Computed values

At the r²SCAN level, rhombohedral Mg2Ni3Cu [R-3m, #166] shows a density of 6.10 g/cm³, a cohesive energy of 3.68 eV/atom and a states at Fermi level of 0.713 per eV per atom. At the r²SCAN level, Na2Mg2NiAl22Ti2O41 [C2/m] shows a density of 3.60 g/cm³, an energy above competing phases of 30 meV/atom and a cohesive energy of 6.23 eV/atom.